Simulation summary

formula  space group  case  method  V/N [Å3/atom]
PbBi2MgO8  Imm2  -  r²SCAN  13.1
CuInO3  Pnma  -  HSE06  10.2
HfTi5Cr6Ge6  P-62m  -  r²SCAN  15.3
Ta2RuAu  Pmm2  -  r²SCAN  16.7
Bi2CuCoO6  P1  -  HSE06+D3  12.3
Ti13Mn5Cu6O4  C2/m  -  r²SCAN  13.0
Cs5Ag5ZnAs4  P2/m  -  r2SCAN+rVV10  34.5
Ca2RuIn  C2/m  -  r²SCAN  28.6
Sr2Sc2Se5  C2/c  -  r²SCAN  28.0
Th2MnAl3  P63/mmc  -  r²SCAN  21.3
CuFeO(AsO4)  C2/c  -  r²SCAN  11.5
Ga2Sn2O5  Ccc2  -  r2SCAN+rVV10  16.7
InSn3Sb  C2/m  -  r2SCAN+rVV10  35.0
Au2Si3Bi  P1  -  r²SCAN  22.2
K2Ba4Hf4RuOsO18  P2/m  -  r²SCAN  13.7
Zr2TiAs4  R-3m  no spin  r2SCAN+rVV10  20.9
SrSc2O2  P2_1  -  r²SCAN  20.4
La6O8(O2)  C2/m  -  r²SCAN  16.4
P2SeS4  C2/c  -  r²SCAN  27.1
MgVCrCuZnSn  Cmcm  -  r²SCAN  16.6
Ti24W32C39  R3m  -  r²SCAN  11.3
ScOsO4  P21212  -  r²SCAN  11.3
La2SnO4  C2/c  -  r2SCAN+rVV10  17.7
K5HfO3N  Pbca  -  r²SCAN  21.3